{"formula": "Sr-doped tetragonal (P42/nmc) ZrO2 with Sr on 3.12% of cation sites and compensating vacancies on 1.56% of O sites", "case": "epitaxial constraint: polar phase (111), biaxial strain +2%, orientation of lowest energy for this phase, 1 SQS, Zr31SrO63", "xc": "DFT-LDA", "remark": "not checked against measurements; the tetragonal cell is distorted, and is tetragonal only on average", "average ion-clamped dielectric constant ε∞": 5.44}
{"formula": "Al-doped tetragonal (P42/nmc) Hf0.5Zr0.5O2 with Al on 6.25% of cation sites and compensating vacancies on 1.56% of O sites", "case": "epitaxial constraint: polar phase (111), biaxial strain +3%, orientation of lowest energy for this phase, 1 SQS, Hf15Zr15Al2O63", "xc": "DFT-LDA", "remark": "not checked against measurements; the tetragonal cell is distorted, and is tetragonal only on average", "average ion-clamped dielectric constant ε∞": 5.17}
{"formula": "Si-doped tetragonal HfO2 (P42/nmc) with 6.25% of the cation sites substituted", "case": "epitaxial constraint: polar phase (111), biaxial strain 0%, orientation of lowest energy for this phase, 1 SQS, Hf30Si2O64", "xc": "r2SCAN+rVV10", "remark": "not checked against measurements; the tetragonal cell is distorted, and is tetragonal only on average", "average ion-clamped dielectric constant ε∞": 4.63}
{"formula": "tetragonal (P42/nmc) HfO2 with Al on 6.25% of the cation sites, Si on 3.12% of the cation sites and compensating vacancies on 1.56% of the O sites", "case": "stress-free, one quasi-random Hf29Al2SiO63 cell", "xc": "r²SCAN", "remark": "not checked against measurements; the tetragonal cell is distorted, and is tetragonal only on average", "average ion-clamped dielectric constant ε∞": 4.54}
{"formula": "Ce-doped monoclinic HfO2 (P21/c) with 6.25% of cation sites substituted", "case": "unstressed, disorder represented by a single Hf30Ce2O64 quasirandom cell", "xc": "GGA-PBEsol", "remark": "not checked against measurements", "average ion-clamped dielectric constant ε∞": 5.11}
{"formula": "polar orthorhombic (Pca21) Hf0.5Zr0.5O2 with Ce on 9.38% of the cation sites", "case": "stress-free, one quasi-random Zr15Hf14Ce3O64 cell", "xc": "DFT-LDA", "remark": "not checked against measurements", "average ion-clamped dielectric constant ε∞": 5.58}
{"formula": "polar orthorhombic (Pca21) ZrO2 with Yb on 12.5% of the cation sites and compensating vacancies on 3.12% of the O sites", "case": "stress-free, one quasi-random Zr28Yb4O62 cell", "xc": "HSE", "remark": "not checked against measurements; the polar phase is strongly distorted", "average ion-clamped dielectric constant ε∞": 4.53}
{"formula": "Te-doped monoclinic HfO2 (P21/c) with 6.25% of cation sites substituted", "case": "unstressed, disorder represented by a single Hf30Te2O64 quasirandom cell", "xc": "HSE", "remark": "not checked against measurements", "average ion-clamped dielectric constant ε∞": 4.36}
{"formula": "polar orthorhombic (Pca21) Hf0.5Zr0.5O2 with La on 3.12% of the cation sites and Ta on 3.12% of the cation sites", "case": "stress-free, one quasi-random Hf15Zr15LaTaO64 cell", "xc": "DFT-LDA", "remark": "not checked against measurements", "average ion-clamped dielectric constant ε∞": 5.35}
{"formula": "ZrO2 (polar orthorhombic, Pca2_1) co-doped with Al on 6.25% and Ge on 3.12% of cation sites, with charge-compensating vacancies on 1.56% of the O sublattice", "case": "unstressed, disorder represented by a single Zr29Al2GeO63 quasirandom cell", "xc": "r2SCAN+rVV10", "remark": "not checked against measurements; the polar phase is strongly distorted", "average ion-clamped dielectric constant ε∞": 4.91}
{"formula": "polar Pca2₁ Hf0.5Zr0.5O2 with cation-site fractions of 3.12% Gd and 3.12% Ta", "case": "unstressed, disorder represented by a single Hf15Zr15GdTaO64 quasirandom cell", "xc": "DFT-LDA", "remark": "not checked against measurements", "average ion-clamped dielectric constant ε∞": 5.34}
{"formula": "polar orthorhombic (Pca21) Hf0.5Zr0.5O2 with Lu on 12.5% of the cation sites and Nb on 12.5% of the cation sites", "case": "stress-free, one quasi-random Hf12Zr12Lu4Nb4O64 cell", "xc": "r²SCAN", "remark": "not checked against measurements", "average ion-clamped dielectric constant ε∞": 5.00}
{"formula": "Yb-substituted m-phase HfO2 (P21/c) with an Yb cation fraction of 6.25% and a compensating O-vacancy fraction of 1.56%", "case": "unstressed, disorder represented by a single Hf30Yb2O63 quasirandom cell", "xc": "r2SCAN+rVV10", "remark": "not checked against measurements", "average ion-clamped dielectric constant ε∞": 4.52}
{"formula": "tetragonal (P42/nmc) HfO2 with La on 6.25% of the cation sites and compensating vacancies on 1.56% of the O sites", "case": "clamped to the polar phase's (111) plane at +1% biaxial strain, in its own lowest orientation, one quasi-random Hf30La2O63 cell", "xc": "GGA-PBEsol", "remark": "not checked against measurements; the tetragonal cell is distorted, and is tetragonal only on average", "average ion-clamped dielectric constant ε∞": 5.10}
{"formula": "Mg-doped tetragonal (P42/nmc) Hf0.5Zr0.5O2 with Mg on 3.12% of cation sites and compensating vacancies on 1.56% of O sites", "case": "unstressed, disorder represented by a single Zr16Hf15MgO63 quasirandom cell", "xc": "DFT-LDA", "remark": "not checked against measurements; the cell is held, and may deform if free", "average ion-clamped dielectric constant ε∞": 5.34}
{"formula": "tetragonal (P42/nmc) Hf0.5Zr0.5O2 with Sn on 18.8% of the cation sites", "case": "stress-free, one quasi-random Hf13Zr13Sn6O64 cell", "xc": "r2SCAN+rVV10", "remark": "not checked against measurements", "average ion-clamped dielectric constant ε∞": 4.80}